First-principles data

According to DFT (r2SCAN), ordered Hg0.25Cd0.75Te (Cm) has a m_e* of 0.05 m_0.